DFT results

With mBEEF, we obtain for ScHfNO2 in I212121 a hole effective mass (harmonic mean over directions) of 0.952 m0.
With mBEEF, we obtain for LuSc₅Se₄Te₄ in P1̄, #2 a calculated band gap of 0.00 eV.